Crystal, Space group, System, Method, Remark, top zone-centre optical mode [1/cm]
GaSi3W2, P4mm, -, PBEsol, without LO-TO splitting, 410
CN2NbTa2, Ama2, -, SevenNet-l3i5 (machine-learned potential), without LO-TO splitting, 718
Al2MnV, F-43m, -1% [110] uniaxial strain, PBEsol, without LO-TO splitting, 427
IOTl3, Pm-3m, -, PBEsol, without LO-TO splitting, 57
HgMgP4Sn2, I-4, "[001] axis strained by +1.6%, remaining dimensions unchanged", PBEsol, without LO-TO splitting, 354
C2GaSnZr4, P-6m2, -, HSE06, without LO-TO splitting, 580
H4PtSr2, I4/mmm, "+2% biaxial strain parallel to (001), zero out-of-plane strain", vdW-DF3-opt1, without LO-TO splitting, 1986
Mg4O5V, I4/m, -, PBEsol, not the ground state; without LO-TO splitting, 538
AlCuY, C2/m, -, PBEsol, without LO-TO splitting, 312
BaRh2Si, R-3m, -, HSE06, without LO-TO splitting, 313
CoO12Y6, R-3, keeping the Sc6CoO12 lattice, SevenNet-l3i5 (machine-learned potential), without LO-TO splitting, 673
MnPt2Sc, I4/mmm, -, SevenNet-l3i5 (machine-learned potential), without LO-TO splitting, 234